First-principles data

We ran r²SCAN+rVV10 on the reaction [C3H4F3S]* + HfCl4 → Cl* + [C3H4F3S]HfCl3 at a full inhibitor layer of CF3C2H4SH (bound by CF3C2H4SH → C3H4SF3* + ½ H2; 5.7 per nm²), less one molecule per cell, on bare ruthenium(0001) (1.57 nm² periodic slab model) (remark: not checked against measurements; from a constrained structure, not a true saddle; the products lie above the transition state; the reference layer relaxed to a lower form; the top may be a constrained point on the way into the layer) and found that its transition-state energy (relative to the separated reactants) is 0.10 eV.